Relaxed structures from a DFT study of the aqueous cleavage of the Si-N bond of Si(CH2SiH3)(OH)2-NHSiH3 (a cluster model of SiCN) by OH⁻ with N(CH3)4⁺; 3 further explicit waters, its parts already together

They can include metastable forms and fragments. Learned potentials proposed many of the starting structures.

The reactants' complex (5 C, 30 H, 2 N, 6 O and 3 Si atoms, singlet), relaxed in B3LYP-D4 in a continuum of water:
46
pbc="F F F"
O 1.104 -0.961 -0.489
Si -0.13 -1.691 0.231
O -0.801 -0.816 1.479
C 0.407 -3.352 0.926
Si 1.81 -3.352 2.156
N -1.465 -1.897 -0.866
Si -1.471 -2.1 -2.573
O 1.014 0.539 3.06
C 0.036 2.507 0.039
N -1.435 2.73 -0.15
C -2.157 2.395 1.121
C -1.684 4.164 -0.503
C -1.936 1.847 -1.254
O 3.032 -2.423 -1.579
O 1.146 0.536 -2.659
O 2.751 0.447 0.972
H -0.18 -0.36 2.096
H 1.731 0.531 2.372
H 0.703 -3.999 0.081
H -0.467 -3.834 1.402
H 3.067 -2.831 1.553
H 2.102 -4.723 2.66
H 1.501 -2.508 3.343
H -2.381 -1.957 -0.418
H -1.833 -0.866 -3.325
H -2.462 -3.139 -2.967
H -0.124 -2.525 -3.027
H 1.332 -0.055 3.756
H 0.378 3.132 0.872
H 0.201 1.448 0.258
H 0.551 2.786 -0.887
H -1.785 3.053 1.915
H -1.954 1.346 1.366
H -3.23 2.555 0.963
H -1.156 4.389 -1.437
H -2.763 4.309 -0.63
H -1.306 4.793 0.311
H -3.011 2.022 -1.378
H -1.398 2.102 -2.174
H -1.747 0.802 -0.982
H 3.51 -2.822 -0.839
H 2.295 -1.897 -1.147
H 1.09 -0.033 -1.833
H 1.451 -0.069 -3.35
H 3.523 -0.112 1.141
H 2.14 -0.114 0.392

The products' complex (5 C, 30 H, 2 N, 6 O and 3 Si atoms, singlet), relaxed in B3LYP-D4 in a continuum of water:
46
pbc="F F F"
O -1.356 0.332 -0.636
Si -1.417 -1.316 -0.904
O -1.159 -1.477 -2.538
C -3.18 -1.877 -0.597
Si -4.548 -0.851 -1.344
N -2.011 0.737 2.07
Si -1.555 2.211 2.864
O -0.357 -2.119 -0.016
C 1.373 2.659 0.005
N 2.313 1.491 -0.009
C 2.257 0.821 -1.35
C 1.913 0.512 1.054
C 3.708 1.972 0.252
O 1.469 -1.862 -3.327
O -0.378 -1.782 2.576
O 2.006 -2.738 -0.824
H -1.544 0.584 0.307
H -0.228 -1.592 -2.846
H -3.341 -1.895 0.497
H -3.287 -2.92 -0.945
H -4.608 0.501 -0.726
H -5.884 -1.481 -1.144
H -4.37 -0.668 -2.81
H -3.013 0.552 1.998
H -2.151 2.396 4.217
H -1.982 3.361 2.028
H -0.081 2.21 3.002
H -0.851 -2.538 2.953
H 0.358 2.288 -0.177
H 1.673 3.356 -0.785
H 1.432 3.142 0.987
H 2.948 -0.029 -1.342
H 2.552 1.548 -2.115
H 1.233 0.476 -1.522
H 0.9 0.159 0.835
H 2.618 -0.327 1.035
H 1.943 1.02 2.024
H 4.383 1.108 0.231
H 3.732 2.452 1.237
H 3.982 2.69 -0.53
H 1.761 -2.245 -2.457
H 1.529 -2.594 -3.959
H -0.383 -1.939 1.575
H -1.541 -0.118 2.397
H 1.067 -2.508 -0.486
H 2.074 -3.702 -0.755

An intermediate (5 C, 30 H, 2 N, 6 O and 3 Si atoms, singlet), relaxed in B3LYP-D4 in a continuum of water:
46
pbc="F F F"
O 2.118 -0.135 -1.741
Si 2.055 0.714 -0.155
O 1.802 1.502 1.486
C 3.919 1.087 -0.162
Si 4.947 -0.325 0.488
N 1.416 -0.747 0.561
Si 1.074 -0.98 2.227
O 1.045 1.907 -0.86
C -3.456 -0.562 -1.459
N -3.03 -0.654 -0.025
C -2.233 -1.907 0.18
C -2.19 0.536 0.329
C -4.244 -0.687 0.855
O 0.003 -1.294 -2.845
O -0.666 1.476 -2.969
O -0.337 2.87 2.316
H 2.467 0.427 -2.447
H 2.601 1.869 1.885
H 4.169 1.982 0.433
H 4.259 1.282 -1.194
H 4.665 -0.598 1.923
H 6.409 -0.041 0.388
H 4.704 -1.584 -0.265
H 1.29 -1.554 -0.046
H 0.695 -2.421 2.366
H -0.081 -0.216 2.768
H 2.218 -0.771 3.153
H 0.77 2.578 -0.22
H -4.036 0.359 -1.591
H -4.07 -1.439 -1.696
H -2.559 -0.541 -2.087
H -1.343 -1.861 -0.458
H -1.944 -1.967 1.235
H -2.857 -2.766 -0.093
H -1.897 0.451 1.38
H -2.785 1.442 0.168
H -1.302 0.542 -0.31
H -3.914 -0.755 1.898
H -4.845 -1.564 0.586
H -4.816 0.234 0.694
H 0.822 -0.903 -2.415
H 0.321 -1.708 -3.66
H -0.581 0.505 -3.067
H -0.063 1.67 -2.212
H -0.971 2.214 2.64
H 0.451 2.333 2.021

An intermediate (5 C, 30 H, 2 N, 6 O and 3 Si atoms, singlet), relaxed in B3LYP-D4 in a continuum of water:
46
pbc="F F F"
O -2.16 -1.674 -2.676
Si -0.926 -0.51 -2.648
O -1.223 1.04 -2.055
C 0.859 -1.068 -2.88
Si 2.099 0.324 -2.757
N -0.84 -1 -0.657
Si -0.95 -2.715 -0.197
O -1.188 0.031 -4.293
C 1.908 -0.158 1.829
N 1.615 1.261 2.215
C 2.823 2.107 1.949
C 1.272 1.32 3.673
C 0.459 1.776 1.41
O -4.414 -0.872 -1.077
O -2.061 -0.855 3.023
O -2.914 0.171 0.809
H -2.552 -1.781 -3.555
H -1.346 1.683 -2.769
H 1.168 -1.845 -2.163
H 0.97 -1.503 -3.888
H 1.81 1.403 -3.739
H 3.483 -0.159 -3.021
H 2.096 0.932 -1.401
H 0.025 -0.591 -0.293
H -0.321 -3.568 -1.228
H -2.37 -3.07 -0.014
H -0.222 -2.907 1.082
H -0.907 -0.592 -4.977
H 2.752 -0.515 2.431
H 1.016 -0.765 2.023
H 2.159 -0.184 0.763
H 2.595 3.14 2.236
H 3.658 1.719 2.545
H 3.058 2.05 0.879
H 2.124 0.938 4.247
H 1.067 2.364 3.94
H 0.384 0.701 3.846
H -0.418 1.153 1.618
H 0.722 1.716 0.347
H 0.271 2.815 1.701
H -3.879 -0.437 -0.337
H -3.72 -1.208 -1.677
H -2.38 -0.418 2.154
H -1.099 -0.906 2.938
H -2.889 1.138 0.795
H -1.613 -0.48 -0.15
